We ran GGA-PBEsol on Ce1 Co1 La1 N1 Ni1 (Imma) and found that its net magnetic moment is 0.2 μB/atom.
When the (100) surface of SrMnRhGe2 (I-4m2) (4.1 Å film) is calculated with r²SCAN, the net magnetic moment is 0.8 μB/atom.
We ran PBEsol+U on Ba2 Cr1 F6 (Cmce) and found that its net magnetic moment is 0.4 μB/atom.
When the (110) surface of Mn2CoZn (F-43m) (8.0 Å film) is calculated with GGA-PBEsol (remark: doubtful: the cells may be in different spin or electronic states, so their differences needn't come from the stated change), the net magnetic moment is 0.9 μB/atom.
When Gd1 Rb1 Te4 (P4/nbm) is calculated with TASK, the net magnetic moment is 1.2 μB/atom.
When Bi2 F8 Fe1 (C2/m) is calculated with r²SCAN, the net magnetic moment is 0.4 μB/atom.
We ran HSE12 on the Al4 Mo1 Ti1(110) surface (Imma) (8.2 Å film) and found that its net magnetic moment is 0.1 μB/atom.
We ran r2SCAN+rVV10 on the (11-20) surface of Co2AgCu (R3m) (3.9 Å film) and found that its net magnetic moment is 1.0 μB/atom.
We ran HSE on a (010) film of CaIr2B2 (about 9 Å thick, with Gd for the outermost Ca) and found that its net magnetic moment is 0.7 μB/atom.
When the As1 Cr1 Mn1 Ru1(110) surface (F-43m) (8.3 Å film) is calculated with GGA-PBEsol (remark: doubtful), the net magnetic moment is 1.0 μB/atom.
When Co4 Ge1 La2 N2 Si1 (Amm2) is calculated with r²SCAN, the net magnetic moment is 0.5 μB/atom.
When the Al1 Fe3(100) surface (I4/mmm) (8.0 Å film) is calculated with HSE (remark: doubtful: the run may have ended in a false, metastable or unconverged electronic or spin state), the net magnetic moment is 2.0 μB/atom.
We ran GGA-PBEsol on a (001) slab of Cr1 Hf1 P1 (about 8 Å thick) and found that its net magnetic moment is 0.0 μB/atom.
When the F1 O1 V1(001) surface (P4_12_12) (9.1 Å film) is calculated with r2SCAN+D3(BJ)-ATM, the net magnetic moment is 0.7 μB/atom.
We ran HSE12 on the Cr1 K1 S2(10-10) surface (P-3m1) (9.3 Å film) and found that its net magnetic moment is 0.8 μB/atom.
We ran r²SCAN on Al5 Mn2 V1 (I4/mmm) (remark: doubtful) and found that its net magnetic moment is 0.5 μB/atom.